Calculated properties

gaseous Nb(NH2)3, name: triamidoniobium by ωB97M-V without VV10//ωB97X-D3(BJ) (remark: not checked against measurements) -> isotropic static electronic polarizability 12.0 Å3
gas-phase ion-pair formation e⁻ + InMe(SiH3) → In(SiH3)⁺ + CH3⁻ + e⁻ by PBE0-D3(BJ)//ωB97X-D3(BJ) (remark: not checked against measurements) -> E_th (thermochemical, 0 K) 8.44 eV
wurtzite AlN [P63mc], interstitial Cr, in the lowest form on its migration path by HSE (remark: a rival form or path lies close; the supercell may bias an open shell's anisotropy; not checked against measurements) -> minimum eigenvalue of the elastic dipole tensor P(q = +3), electron chemical potential at the VBM (positive for a defect that expands the host) 5.4 eV, middle eigenvalue of the elastic dipole tensor, charge state +3, E_F at the valence band maximum (positive for lattice expansion) 6.7 eV, largest principal elastic dipole component, q = +3, Fermi level referenced to and set at the VBM (positive sign for lattice dilation) 25.4 eV
pristine Mo(110), reaction SiMe3(NMe2) → SiMe3* + NMe2* (SiMe3(NMe2) = (dimethylamino)trimethylsilane), cell footprint 1.12 nm² by RPBE//r2SCAN+rVV10 (remark: not checked against measurements) -> energy change of reaction from isolated reactants to adsorbed products -0.32 eV